Calculated properties

With LAK on r2SCAN geometries, we obtain for an O atom (bonded to 1 Ga and 3 Zn; 3.05 Å from the defect) at an O vacancy (charge 0; the missing O was bonded to 3 Ga; nearest metals Ga at 1.6 Å, Ga at 1.7 Å, Ga at 2.4 Å, Zn at 3.0 Å and Zn at 3.4 Å) in amorphous Ga-Zn oxide (Ga:Zn = 1:1) (remark: such values missed their lab check; a learned potential made the glass) a ¹⁷O quadrupole coupling C_Q (eQV_zz/h) of 3.14 MHz.
With r2SCAN on HSE06 geometries, we obtain for Si on C's site next to vanadium (V, which isn't a vacancy) on Si's site in 4H-SiC (P63mc) (4H polytype, charge -1, spin 1, on the quasi-cubic site of C and the quasi-cubic site of Si, about C3v symmetry, nucleus: Si with 4 C at 1.84 to 1.89 Å, 3.18 Å from the atom with the most spin, mean of 6 alike) (remark: the isotropic part lacks core polarization) an isotropic HFCC of ²⁹Si of -9.36 MHz and an anisotropic ²⁹Si hyperfine constant b (A∥ = a + 2b) of -0.64 MHz.